Calculated properties

Crystal & Symmetry & System & Theory & Remark & Result \\
\hline
AlHI2 adsorbed on Al3Sc(111) exposing both Al and Sc atoms & - & - & RPBE//rev-vdW-DF2 & the same calculation in rev-vdW-DF2 missed its lab check on binding energies; some starts fell apart, so it may be short-lived & harmonic free energy of adsorption at 10 Pa (200 °C) 0.07 eV; harmonic free energy of adsorption at 10 Pa (300 °C) 0.33 eV; harmonic free energy of adsorption at 10 Pa (400 °C) 0.58 eV \\
the reaction Ru(hfac)2(CO)2* → Ru(hfac)2(CO)* + CO* on Ru(0001) & - & hfac: hexafluoroacetylacetonate & optB88-vdW//rev-vdW-DF2 & the same calculation in rev-vdW-DF2 missed its lab check & activation barrier from the adsorbed reactant 0.38 eV; energy of the transition state relative to the gas-phase reactant -3.10 eV \\
electron-impact dissociative attachment of HfOCl2 gas forming HfOCl and Cl⁻ & - & - & ωB97M-V//ωB97X-D3(BJ) & not checked against measurements & thermochemical threshold energy at 0 K 1.45 eV \\
clean (100)-oriented TiN surface & - & intact adsorbed Si2H6, 0.86 nm⁻² coverage & r2SCAN on r2SCAN+rVV10 geometries & - & work function with the adsorbate 3.01 eV \\
zinc-blende SiGe & - & Si self-interstitial, an ordered alloy, charge +1, spin 1/2, about C1 symmetry, nucleus: Si with 5 Ge at 2.37 to 2.69 Å, 4.88 Å from the atom with the most spin & DD-PBE0 on HSE06 geometries & this charge is never the stable one; sensitive to the k-mesh; rough, as it's sensitive to the k-mesh; the isotropic part lacks core polarization & isotropic ²⁹Si hyperfine coupling a -18.5 MHz; axial ²⁹Si hyperfine coupling b (A∥ = a + 2b) -3.74 MHz \\
NiAl(110)/3C-SiC(111) CSL heterointerface (Si-terminated SiC) with interstitial F & - & one solute atom per 1.16 nm², with SiC strained 1.4% and -0.6% to fit a 10:14 surface-cell match at 10.9° rotation & r2SCAN & not checked against measurements; an idealized interface, with no sites tried inside the SiC & free-surface segregation energy from an interstitial site in bulk NiAl (negative if bound) (solute on the NiAl fracture surface) -3.86 eV \\
V_O defect in amorphous In-Ga-Zn oxide, In/Ga/Zn = 1/3/6 & - & E_F at CBM, ½O2 as reference state, 154-atom structure no. 4 & HISS & a learned potential made the glass; not checked against measurements; corrected for the glass's own relaxation & formation energy at the most stable site (charge +2) 3.80 eV \\
a single N adatom on bare ZrN(100) & - & - & transition-state theory on r2SCAN+rVV10 & this method missed its lab check on barriers; the program warned about an electronic state; the prefactor is assumed, and may be tenfold off & rate per path of hopping in the easiest direction (25 °C) 22 s⁻¹; rate per path of hopping in the easiest direction (100 °C) 5400 s⁻¹; rate per path of hopping in the easiest direction (250 °C) 3.2e+06 s⁻¹; rate per path of hopping in the easiest direction (400 °C) 1.2e+08 s⁻¹ \\
O interstitial in amorphous In2O3 & - & charge 0, as a peroxide ion, with O bonded to In at 2.23 Å, In at 2.31 Å, In at 2.49 Å, and O bonded to In at 2.16 Å, In at 2.43 Å & r2SCAN & a learned potential made the glass & O-O bond length 1.504 Å; highest harmonic wavenumber of the defect's atoms, with the host held 825 cm-1; mean Bader charge of that O -0.73 e \\
ScNi2Si2 & I4/mmm & (101) single crystal, in-plane transport perpendicular to [010], fully diffuse surface scattering (p = 0) & r2SCAN + a Boltzmann size-effect model & not checked against measurements; its bulk resistivity comes from a calculation that missed its lab check & square-wire resistivity at 295 K (5 nm wide) 24.5 μΩ cm; square-wire resistivity at 295 K (10 nm wide) 18.3 μΩ cm; square-wire resistivity at 295 K (20 nm wide) 15.2 μΩ cm \\
aqueous Ga(OH)2(H2O)-OSn(OH)3 & - & before any attack on the bond shown by the dash & B3LYP-D4/C-PCM & - & Ga-O distance (bond to the leaving group) 1.844 Å \\
Al(C2H5)2(acac) adsorbed on Al/Ni-terminated NiAl(110) & - & acac: acetylacetonate & optB88-vdW//rev-vdW-DF2 & the same calculation in rev-vdW-DF2 missed its lab check & adsorption energy (negative if bound) -1.14 eV; formation energy (against Al(s), CH4(g), H2O(g) and H2(g)) 4.70 eV \\